We ran PET-MAD-S 1.6 (machine-learned potential) on MgCdSc3Ag (space group I4/mmm) and found that its volume is 21.4 Å³ per atom.